Task: estimate the LAK + a Boltzmann-Landauer line model result for a polycrystalline C11b WSi2 interconnect line with a 1 nm nonconducting liner (trench twice as deep as wide, 295 K, diffuse walls, no grain boundaries) (remark: not checked against measurements; some of the line model's inputs missed their lab checks).
Answer: resistance per length (12 nm wide trench) 2160 Ω/μm

Q: What does r²SCAN + a Boltzmann-Landauer line model give for a polycrystalline bcc Mo interconnect line with a 1 nm nonconducting liner (AR = 2 (depth/width), T = 295 K, fully diffuse walls (p = 0), grain size equal to line width) (remark: not checked against measurements; some of the line model's inputs missed their lab checks; the grain boundaries' resistance may not be converged)?
A: The resistance per length (8 nm wide trench) is 3110 Ω/μm, the resistance per length (10 nm wide trench) is 1470 Ω/μm, the resistance per length (15 nm wide trench) is 421 Ω/μm, the resistance per length (20 nm wide trench) is 184 Ω/μm, the resistance per length (50 nm wide trench) is 17.1 Ω/μm and the resistance per length (12 nm wide trench) is 826 Ω/μm.